1. (110) B2 IrAl surface, slab thickness = 6.3 Å: DFT-LDA work function φ 5.25 eV
2. GeSiO4 [P21/c], neutral Ge vacancy, 36-atom cell: revTPSS (remark: doubtful: the moment doesn't fit the electron count, so bands are partly filled on this k-mesh) M_tot per cell 3.734 μ_B, maximum local spin moment 0.411 μ_B
3. orthorhombic Ti2HfCN2 [Imm2], neutral C vacancy, 30 atoms per supercell: r2SCAN meta-GGA average outward displacement of the defect's nearest neighbors 0.100 angstrom, largest displacement of a host atom 0.139 angstrom
4. β-Ge3N4 [P63/m], (0001) surface, 6.2 Å film: HSE06@PBE computed band-gap energy 2.19 eV